Calculated properties

According to ωB97M-V/SMD//B3LYP-D4, Si–O bond cleavage in Si(OSiH₃)F₂-OSiH₃ (a cluster model of SiO₂) by H₃PO₄ in aqueous solution (etchant at 1 mol/L, no additional explicit waters, associative path other than the lowest found) (remark: this method missed its lab check) has a Gibbs energy barrier at 25 °C (largest rise from the reactants or any minimum reached first) of 63.7 kJ/mol.